Simulation summary

Crystal, Symmetry, System, Method, Remark, Directional harmonic mean hole mass ⟨1/mh*⟩⁻¹ [m₀]
ordered Ge₀.₁₂₅Si₀.₈₇₅C, Cm, at the lattice parameters of SnSi₇C₈, TPSS, -, 0.656
ordered Mg₀.₅Zn₀.₅SiO₃, Cm, at the lattice parameters of MgZnGe₂O₆, rSCAN, doubtful, 6.804